{"compound": "La4MgZn2Al", "space_group": "No. 166", "method": "r²SCAN", "formation energy [eV per atom]": -0.27}